Calculated properties

r²SCAN+rVV10 run on amorphous Ge37Sb24S39 (remark: a learned potential made the glass) finished: specific heat capacity in the harmonic approximation at 500 K = 0.353 J g⁻¹ K⁻¹, specific heat capacity in the harmonic approximation at 600 K = 0.356 J g⁻¹ K⁻¹